First-principles data

Task: estimate the r2SCAN result for rhenium replacing indium (Re_In) in zinc-blende InAs (F-43m, no. 216) (3.7% Re).
Answer: lattice constant a 6.095 angstrom, average nearest-neighbor distance at the 4-coordinate dopant site 2.417 angstrom and relative variation of the volume per atom -0.650 %

Q: What does r2SCAN give for Y6As2Sb3Bi (P-1, no. 2)?
A: The lattice constant a is 4.303 angstrom, the unit-cell edge length b is 8.651 angstrom and the lattice constant c is 9.641 angstrom.

Task: estimate the r2SCAN result for titanium replacing indium (Ti_In) (4-fold site) in In4MnCaS8 (R3m, no. 160) (1 in 8) (remark: not the ground state).
Answer: lattice constant a 7.759 angstrom, lattice constant c 18.76 angstrom, average nearest-neighbor distance at the 4-coordinate dopant site 2.423 angstrom and relative variation of the volume per atom -1.252 %

Task: estimate the r2SCAN+D3(BJ) result for VTi3Te8 (R-3m, no. 166).
Answer: lattice constant a 7.467 angstrom, lattice constant c 20.58 angstrom, theoretical density 6.092 g/cc, average nearest-neighbour interatomic distance 2.748 angstrom and mean layer spacing 6.861 angstrom